Compound & Space group & Case & Theory & Remark & E_f [eV per atom] \\
\hline
GaSb1−xPx (x = 0.889) & F-43m & chemically disordered alloy & r²SCAN+rVV10 & - & -0.46 \\
paraelectric hexagonal MnO3Y & - & - & r²SCAN+U & - & -3.02 \\
(BixV1−x)2Te3 (x = 0.875) & R-3m & chemically disordered alloy & r²SCAN+rVV10 & - & -0.28 \\
Ba2GaPt & R3m & - & r²SCAN+rVV10 & - & -0.68 \\
Cr2O8Sr3 & C2 & - & r²SCAN+U & - & -2.67 \\
Co2Mn0.75Nb0.25Ga & Fm-3m & chemically disordered alloy & DFT (r2SCAN) & - & -0.26 \\
CoxZn1−xPtF6 (x = 0.5) & R-3 & chemically disordered alloy & r²SCAN+U & - & -1.93 \\
ZnSnxGe1−xP2 (x = 0.25) & I-42d & chemically disordered alloy & DFT (r2SCAN) & - & -0.28 \\
Mo0.75Rh0.25O2 & P42/mnm & random alloy & r²SCAN+U & - & -1.82 \\
Mn2SnBr6 & C2/m & - & r²SCAN+U+rVV10 & - & -1.09 \\
BaFMnSb & P4/nmm & - & r²SCAN+rVV10 & - & -2.10 \\
CuSnTi & P6_3mc & - & DFT (r2SCAN) & - & -0.24 \\
Al3.733Sb0.267C3 & R-3m & chemically disordered alloy & DFT (r2SCAN) & - & -0.05 \\
ZnxPt1−xO (x = 0.875) & P6_3mc & chemically disordered alloy & DFT (r2SCAN) & The cell didn't keep the structure that is given, since its atoms moved up to 1.1 Å from their sites, so its values are those of a distorted form & -1.36 \\
CaO12Pd3V4 & R-3 & - & r²SCAN+U & - & -1.97 \\
double perovskite La2O6RhZn & - & - & DFT (r2SCAN) & - & -2.50 \\
MnxSc1−xCoSi (x = 0.5) & Pnma & chemically disordered alloy & DFT (r2SCAN) & - & -0.58 \\
In2V0.25Ti0.75O5 & Pnma & chemically disordered alloy & r²SCAN+U & - & -2.37 \\
F9Ir2Ni & P321 & - & DFT (r2SCAN) & - & -1.72 \\
orthorhombic CuGeO3 & - & - & r²SCAN+rVV10 & - & -1.40 \\
CNbTa & P3m1 & - & DFT (r2SCAN) & - & -0.64 \\
ZnMo2O4 & Fd-3m & - & r²SCAN+U & - & -1.88 \\
MnxSc1−xIrSi (x = 0.5) & Pnma & chemically disordered alloy & DFT (r2SCAN) & - & -0.95 \\
V3Ge0.5As0.5 & Pm-3n & random alloy & DFT (r2SCAN) & - & -0.46 \\